Simulation summary

PbZrS$_3$ [R3m, #160] was studied in DFT-LDA, where its formation energy equals -1.21 eV per atom. body-centered cubic Mo was studied in GGA-PBEsol, where its bulk modulus equals 279 GPa. Measurements on it find a bulk modulus of 272.5 GPa (300 K). Within GGA-PBEsol, Al$_5$GaN$_6$ [P31m, #157] is found to have a lowest optical phonon at the zone centre (negative if imaginary) of 202.2 cm⁻¹, a mean electronic relative permittivity of 4.743, a long-wavelength refractive index (mean over directions) of 2.178 and a birefringence (extraordinary less ordinary index) of 0.048. Pb2ZrTiO6 [R3m] was studied in HSE, where its computed band gap equals 3.81 eV.